Simulation summary

compound  space group  method  result  measured
BiAu4Sr4Sb  P4/m  r2SCAN  theoretical density 8.617 g/cm³; mean distance to the closest neighbouring atom 3.002 Å; length of lattice vector a 8.077 Å; lattice parameter c 4.339 Å; average distance from Bi to its 4 nearest neighbors 3.147 Å; average distance from Sb to its 4 nearest neighbors 3.294 Å  -
Al7P4SbAs2  P1  r2SCAN  theoretical density 3.115 g/cm³; mean distance to the closest neighbouring atom 2.402 Å; length of lattice vector a 6.888 Å; b-axis length 6.888 Å; lattice parameter c 6.892 Å; average distance from Sb to its 4 nearest neighbors 2.618 Å  -
SnGa3IrScY2Ge  Pm  r2SCAN  theoretical density 7.553 g/cm³; mean distance to the closest neighbouring atom 2.724 Å; length of lattice vector a 6.977 Å; b-axis length 4.197 Å; lattice parameter c 6.982 Å; conventional unit-cell parameter β 118.7 °  -
ordered Sn2CdTe2.5S0.5  Cmmm  r2SCAN  theoretical density 6.279 g/cm³; mean distance to the closest neighbouring atom 2.880 Å; length of lattice vector a 6.282 Å; b-axis length 18.34 Å; lattice parameter c 6.290 Å; average distance from S to its 6 nearest neighbors 2.984 Å  -
ordered Hf0.25Ti0.75NiSi  P-43m  PBEsol  theoretical density 6.426 g/cm³; mean distance to the closest neighbouring atom 2.397 Å; length of lattice vector a 5.571 Å; average distance from Ti to its 4 nearest neighbors 2.397 Å; average distance from Hf to its 4 nearest neighbors 2.461 Å  -
Cr2Co5Ir  I4/mmm  r2SCAN  theoretical density 10.44 g/cm³; mean distance to the closest neighbouring atom 2.499 Å; length of lattice vector a 4.998 Å; lattice parameter c 7.527 Å; average distance from Ir to its 12 nearest neighbors 2.554 Å; average distance from Co to its 12 nearest neighbors 2.554 Å  -
AgTeCl3F3  Fmm2  r2SCAN  theoretical density 3.265 g/cm³; mean distance to the closest neighbouring atom 2.204 Å; length of lattice vector a 8.592 Å; b-axis length 10.07 Å; lattice parameter c 9.379 Å; average Cl nearest-neighbor distance 2.456 Å  -
La2YLuO4Te2  Amm2  HSE06  theoretical density 6.992 g/cm³; mean distance to the closest neighbouring atom 2.502 Å; length of lattice vector a 5.652 Å; b-axis length 5.652 Å; lattice parameter c 12.80 Å; average distance from Y to its 4 nearest neighbors 2.255 Å  -
Ni6ZrSi6  P6/mmm  PBEsol  theoretical density 6.499 g/cm³; mean distance to the closest neighbouring atom 2.369 Å; length of lattice vector a 4.896 Å; lattice parameter c 7.532 Å; average distance from Ni to its 10 nearest neighbors 2.430 Å  -
ordered SrScAgTe0.5Se2.5  Cm  r2SCAN  theoretical density 5.401 g/cm³; mean distance to the closest neighbouring atom 2.712 Å; length of lattice vector a 13.82 Å; b-axis length 4.077 Å; lattice parameter c 10.99 Å; conventional unit-cell parameter β 95.33 °  -
HfNbTa2O8  Pmmm  r2SCAN  theoretical density 8.780 g/cm³; mean distance to the closest neighbouring atom 2.032 Å; length of lattice vector a 3.020 Å; b-axis length 6.874 Å; lattice parameter c 6.936 Å; average distance from Nb to its 6 nearest neighbors 2.084 Å  -
SnSrBa2O  P4/mmm  r2SCAN  theoretical density 5.319 g/cm³; mean distance to the closest neighbouring atom 2.895 Å; lattice parameter c 5.264 Å; average distance from Sr to its 2 nearest neighbors 2.632 Å  -
Cr2AsPS8  Cm  r2SCAN+rVV10  theoretical density 3.126 g/cm³; mean distance to the closest neighbouring atom 2.158 Å; length of lattice vector a 11.08 Å; b-axis length 7.269 Å; lattice parameter c 6.152 Å; conventional unit-cell parameter β 91.57 °  -
ZnAu2SiSe4  Pmn21  HSE06  theoretical density 6.604 g/cm³; mean distance to the closest neighbouring atom 2.356 Å; length of lattice vector a 7.804 Å; b-axis length 7.699 Å; lattice parameter c 6.723 Å; average distance from Zn to its 6 nearest neighbors 2.677 Å  -
Al8Pt6Si  R-3  r2SCAN  theoretical density 9.901 g/cm³; mean distance to the closest neighbouring atom 2.511 Å; length of lattice vector a 7.252 Å; lattice parameter c 15.63 Å; average distance from Al to its 11 nearest neighbors 2.792 Å  -
AuIrV3Nb3  R3  r2SCAN  theoretical density 10.90 g/cm³; mean distance to the closest neighbouring atom 2.524 Å; length of lattice vector a 7.066 Å; lattice parameter c 8.676 Å; average distance from V to its 14 nearest neighbors 2.899 Å; average distance from Nb to its 14 nearest neighbors 2.913 Å  -
VSb3Rh12  Im-3m  r2SCAN  theoretical density 11.62 g/cm³; mean distance to the closest neighbouring atom 2.704 Å; length of lattice vector a 7.784 Å; average distance from V to its 12 nearest neighbors 2.693 Å; average distance from Sb to its 12 nearest neighbors 2.772 Å  -
Ga4InSc3O12  C2/m  HSE06  theoretical density 5.383 g/cm³; mean distance to the closest neighbouring atom 1.971 Å; length of lattice vector a 24.34 Å; b-axis length 3.291 Å; lattice parameter c 5.708 Å; conventional unit-cell parameter β 103.5 °  -
KTlS  Pnma  r2SCAN  theoretical density 5.003 g/cm³; mean distance to the closest neighbouring atom 2.950 Å; length of lattice vector a 7.293 Å; b-axis length 4.831 Å; lattice parameter c 10.38 Å; average distance from Tl to its 13 nearest neighbors 3.658 Å  -
Ti5Sc3N8  R-3m  r2SCAN  theoretical density 4.973 g/cm³; mean distance to the closest neighbouring atom 2.145 Å; length of lattice vector a 6.116 Å; lattice parameter c 15.04 Å; average distance from Ti to its 6 nearest neighbors 2.142 Å  -
Au3Ni5Co2Fe2  Cm  PBEsol  theoretical density 12.55 g/cm³; mean distance to the closest neighbouring atom 2.480 Å; length of lattice vector a 7.241 Å; b-axis length 7.460 Å; lattice parameter c 5.748 Å; conventional unit-cell parameter β 108.3 °  -
Al2TeSeS3  Cm  r2SCAN+D3(BJ)  theoretical density 3.516 g/cm³; mean distance to the closest neighbouring atom 2.383 Å; length of lattice vector a 12.79 Å; b-axis length 3.689 Å; lattice parameter c 8.833 Å; conventional unit-cell parameter β 126.0 °  -
Y2Sc2Ag3Hg5  P1  PBEsol  theoretical density 10.48 g/cm³; mean distance to the closest neighbouring atom 2.957 Å; length of lattice vector a 5.219 Å; b-axis length 7.472 Å; lattice parameter c 7.483 Å; average distance from Ag to its 10 nearest neighbors 3.022 Å  -
Zn2Mg2Cu4Au  Imm2  r2SCAN  theoretical density 8.259 g/cm³; mean distance to the closest neighbouring atom 2.596 Å; length of lattice vector a 3.773 Å; b-axis length 8.222 Å; lattice parameter c 8.173 Å; average distance from Zn to its 12 nearest neighbors 2.718 Å  -
PbSnO3  R-3  r2SCAN+rVV10  theoretical density 7.574 g/cm³; mean distance to the closest neighbouring atom 2.105 Å; length of lattice vector a 5.435 Å; average distance from Sn to its 6 nearest neighbors 2.067 Å  PbSnO3 (phase not stated): density = 8.1 g/cm³
Zr5C4N  Immm  r2SCAN  theoretical density 6.674 g/cm³; mean distance to the closest neighbouring atom 2.326 Å; length of lattice vector a 3.319 Å; b-axis length 4.682 Å; lattice parameter c 16.59 Å; average distance from Zr to its 6 nearest neighbors 2.345 Å  -
ordered In0.5Ga0.5AlBAs3  Pm  HSE06  theoretical density 4.847 g/cm³; mean distance to the closest neighbouring atom 2.245 Å; length of lattice vector a 6.743 Å; b-axis length 3.816 Å; lattice parameter c 9.450 Å; conventional unit-cell parameter β 90.49 °  -
ordered Al0.5In0.5VO4  C2/m  r2SCAN  theoretical density 4.241 g/cm³; mean distance to the closest neighbouring atom 1.760 Å; length of lattice vector a 8.279 Å; b-axis length 5.598 Å; lattice parameter c 6.280 Å; conventional unit-cell parameter β 90.11 °  -
LiAlSiGeO6  P2  PBEsol  theoretical density 2.741 g/cm³; mean distance to the closest neighbouring atom 1.704 Å; length of lattice vector a 5.330 Å; b-axis length 5.617 Å; lattice parameter c 5.374 Å; conventional unit-cell parameter β 119.7 °  -
Pd2FeSeS  Ima2  PBEsol  theoretical density 8.668 g/cm³; mean distance to the closest neighbouring atom 2.284 Å; length of lattice vector a 4.966 Å; b-axis length 10.17 Å; lattice parameter c 5.762 Å; average distance from Se to its 7 nearest neighbors 2.563 Å  -
Ga2MgSrBaAs4  Cm  r2SCAN  theoretical density 5.078 g/cm³; mean distance to the closest neighbouring atom 2.668 Å; length of lattice vector a 15.84 Å; b-axis length 4.039 Å; lattice parameter c 7.433 Å; conventional unit-cell parameter β 108.8 °  -
Ca2ScCuO6  Fm-3m  r2SCAN  theoretical density 4.133 g/cm³; mean distance to the closest neighbouring atom 2.033 Å; length of lattice vector a 7.705 Å; average distance from Ca to its 12 nearest neighbors 2.726 Å  -